[DFT-HSE06] ordered Sr0.5Ca0.5RuO3 [P4/mmm, tetragonal], at 8 GPa (remark: doubtful): magnetization M = 0.4 μB per atom
[DFT (LDA)] Ni7Pt2Fe2Mn [Pmmm, orthorhombic], on the lattice of MnFe2Co2Ni7: magnetization M = 1.1 μB per atom
[PBE+U] CrBaO2 [P4/mmm, tetragonal]: magnetization M = 0.0 μB per atom
[DFT-PBE] Fe2CoNi5 [Pmmm], -2.4% biaxial strain in the (100) plane: magnetization M = 1.3 μB per atom
[DFT (LDA)] MnCrCl6 [R3, rhombohedral]: magnetization M = 0.1 μB per atom
[DFT (LDA)] Ni2PdPt [C2/m, monoclinic]: magnetization M = 0.5 μB per atom
[DFT (LDA)] VFe3N [P4/mmm], -1.5% biaxial strain in the (110) plane: magnetization M = 0.5 μB per atom
[DFT-PBE] In12Tl2Mn7Zr9 [Fm-3m, cubic]: magnetization M = 0.3 μB per atom
[DFT-PBE] BaSrRu2O6 [Imm2], +1% biaxial strain in the (001) plane, other dimensions held: magnetization M = 0.4 μB per atom
[DFT-PBE] Cr2Ba3O8 [R-3m, rhombohedral]: magnetization M = 0.2 μB per atom
[DFT-r2SCAN] FeZnAg2F7 [Ima2, orthorhombic]: magnetization M = 0.0 μB per atom
[LAK] MnMg4Ca [P-6m2, hexagonal]: magnetization M = 0.7 μB per atom
[DFT-r2SCAN] ordered CoNiSi0.5Ge0.5 [P-6m2, hexagonal]: magnetization M = 0.4 μB per atom
[DFT-PBE] Ru3MnO8 [C2/m]: magnetization M = 0.1 μB per atom
[DFT-r2SCAN] CrVO4 [P-421m], +2.4% biaxial strain in the (100) plane: magnetization M = 0.5 μB per atom
[DFT-PBE] FeMo2 [P-3m1], P-3m1 order with 50% unlike pairs: magnetization M = 0.8 μB per atom
[DFT-PBE] AuCrO2 [R-3m, rhombohedral], at 10 GPa: magnetization M = 0.8 μB per atom
[r2SCAN+rVV10] L10 MnGa [P4/mmm, tetragonal] (remark: not the ground state; doubtful: it relaxed to a cell whose proportions differ from the given one's by over 8%): magnetization M = 0.0 μB per atom
[WC] CrCl2 [Pnn2]: magnetization M = 0.0 μB per atom
[DFT-PBE] Mg2Mn2N [P4/mmm], +0.5% uniaxial strain along [100] (remark: not the ground state): magnetization M = 0.9 μB per atom
[LDA (VWN)] Co9PtFeMn [P3m1, trigonal], +2% biaxial strain in the (0001) plane: magnetization M = 1.7 μB per atom
[DFT-PBE] Ni2PtFe [P-6m2, hexagonal], +1.2% uniaxial strain along [1-100]: magnetization M = 1.1 μB per atom
[DFT-PBEsol] CaCu5-type LaCo5 [P6/mmm], +2.4% biaxial strain in the (11-20) plane: magnetization M = 1.1 μB per atom; vs expt.: unstrained LaCo5 (CaCu5 type, P6/mmm): saturation moment per atom 1.18 μB
[DFT-PBE] Ta2Mn2O7 [Fd-3m, cubic] (remark: not the ground state): magnetization M = 0.9 μB per atom